Compound, Symmetry, Theory, Bulk modulus [GPa]
NbTaN, P31m, PET-MAD-S 1.6 (machine-learned potential), 229
Sc6Al3InN10, Pm, PET-MAD-S 1.6 (machine-learned potential), 213
MgZnSe2, R3m, PET-OMAD-S (machine-learned potential), 53
Sn₂Cu₅Ag, Pmm2, SevenNet-0 (machine-learned potential), 104
GaLiCs₂H₆, P3̄m1, PET-MAD-S 1.6 (machine-learned potential), 18
Zn₃Hg₃Te₂SSe₃, P31m, PBE, 44
Os₃BeMn₄Ti₈, Pm3̄m, PET-OMat-S (machine-learned potential), 180
CaBaLi₂H₆, Fm3̄m, PBEsol, 46
Al₄In₄ScY₃N₁₂, P3m1, PBEsol, 194
Mo₆W, C2/m, EAM (force field), 277
NiPdGe₂, Pmn2₁, PET-OMat-S (machine-learned potential), 122
AlGa₂PAs₂, P3m1, PBEsol, 75
Sn3S2Se4, C2/m, LDA, 39
Pb₆Te₂SSe₃, Cm, PET-OMAD-S (machine-learned potential), 38
InGaAl2As2Sb2, Pm, PET-OMat-S+D3(BJ) (machine-learned potential), 53
Ga₃Al₅C₂O₈, P1, MACE-MPA-0 (machine-learned potential), 108
ordered Ge₀.₂₅Sn₀.₃₇₅Si₀.₃₇₅, R3m, PET-OMAD-S (machine-learned potential), 59
PbSnS₂, P4/mmm, LDA, 66
NiPdPtFe, Pmmm, EAM (force field), 194
ordered Hg₀.₈Zn₀.₂Te, Imm2, Stillinger-Weber (force field), 44
Ga₃ScIn₂N₆, Cm, MACE-MPA-0 (machine-learned potential), 122
Ni₂PdCo₂, I4mm, MACE-MPA-0 (machine-learned potential), 200
VNbBiTaLi₄O₁₂, R3, PBEsol, 112
GaZnPtSr, R3m, PBEsol, 67